DFT results

La₂ScInO₆ (P2₁/c) | GGA-PBEsol | electron effective mass: 0.59 electron masses
Al₃Ga₃P₅As (P1) | r²SCAN | electron effective mass: 0.44 electron masses